Within DFT-LDA, the ordered GeS$_{0.5}$Te$_{0.5}$(010) surface in Cm (film thickness 8.0 Å) is found to have a specific surface energy of 0.4 J m⁻².
the CoCu(10-10) surface in P-3m1 (film thickness 4.4 Å) was studied in DFT (PBE), where its magnetization M equals 0.9 μB/atom.